Computed values

## LaInAl (P31m), Ge atom occupying an In lattice site, 1 in 9
HISS results
N(E) within ~0.4 eV of EF: 0.440 states/eV per atom

## MgZnSSe (Cm)
DD-r2SCANH results
calculated largest Eg near the Fermi energy: 3.766 eV
calculated electronic gap between occupied and empty levels: 3.766 eV

## Al2B2P3Sb (R3m), (11-20) surface plane, 7.3 Å film
HLE17 results
CBM depth below vacuum: 5.01 eV

## MoAl (Fd-3m), (001) surface plane, 4.6 Å film
r²SCAN results
vacuum work function: 3.98 eV

## Nb6CN2, (10-10) film, about 9 Å thick (on the ordered crystal's own axes), with Ta for the outermost Nb
DFT-LDA results
N(E) within ~0.2 eV of EF: 0.670 states/eV per atom

## Rb2N3I (P4/mbm), (100) surface, 12.4 Å film
HSE results
mean nearest-neighbour (NN) spacing: 2.228 Å
film thickness measured between the outermost atomic centers: 10.74 Å
shortest nearest-neighbor distance: 1.160 Å

## CoNi4Pd (P4/mmm)
PBEsol+DMFT results
max. long-lived d moment (PM state): 1.381 μ_B
largest instantaneous d-shell magnetic moment: 1.812 μ_B
quasiparticle mass enhancement: 2.755

## CdHgS2 (I-42d), neutral Cd-on-Hg antisite, 32-atom cell
GW (G₀W₀@r2SCAN) results
calculated largest Eg near the Fermi energy: 0.810 eV
calculated electronic gap between occupied and empty levels: 0.810 eV

## Pd5Ni (R32), (10-10) surface, 6.7 Å film
HSE results
remark: doubtful: it includes the strain energy of another functional's geometry
E_surf: 1.27 J m-2

## IrCoNiAl3 (Amm2), (010) surface plane, 4.1 Å film
r²SCAN results
N(E) within ~0.2 eV of EF: 0.481 states/eV per atom
spin polarisation near the Fermi level: 12.11 %
maximum local spin moment: 1.628 μ_B

## Ni2SiO4 (Fd-3m), Ti substituting for Si, 1 in 4
r²SCAN results
net spin magnetic moment per cell: 16 μ_B
maximum local spin moment: 1.673 μ_B

## RhCu4Al5 (P4/m), (101) surface, 10.9 Å film
optPBE-vdW results
remark: doubtful: it includes the strain energy of another functional's geometry
E_surf: 1.38 J m-2